Calculated properties

r2SCAN+rVV10//rev-vdW-DF2 run on the reaction Mo((CH3)3CN)(N(CH3)2)2* → Mo((CH3)3CN)(N(CH3)2)* + N(CH3)2* on Mo/Si-terminated tetragonal MoSi2(110) (remark: the same calculation in rev-vdW-DF2 missed its lab check) finished: activation energy from the adsorbed reactant = 0.72 eV
RPBE on r2SCAN geometries run on Ta₂AlC in P6₃/mmc, No. 194, iron diffusing by the vacancy mechanism, on the Al sublattice, in a pair with one Al vacancy (remark: the same calculation in r2SCAN missed its lab check) finished: E_a for diffusion at constant c_v = 0.89 eV